Simulation summary

We ran r2SCAN-L on Mn₂TaZr in #65 and found that its calculated VBM–CBM gap is 0.00 eV.
We ran r²SCAN on SnGeSi4 in Cm and found that its calculated VBM–CBM gap is 0.51 eV.
We ran HSE on NaScO2 in R3m and found that its calculated VBM–CBM gap is 5.95 eV.
We ran HSE on MoPd₄ in #87 (biaxially strained by +2% in the (001) plane) and found that its calculated VBM–CBM gap is 0.00 eV.